Computed values

[r2SCAN+rVV10] adsorbate-free W(110), surface W atom (bonded to 10 W, and to O of the adsorbate; 0.1 Å above the adsorbate-free surface's top heavy atom) beside intact adsorbed iPrOH, coverage 0.88 per nm²: shortest bond length W-W = 2.75 Å, longest bond length W-W = 3.19 Å, bond length W-O (to the adsorbate) = 2.17 Å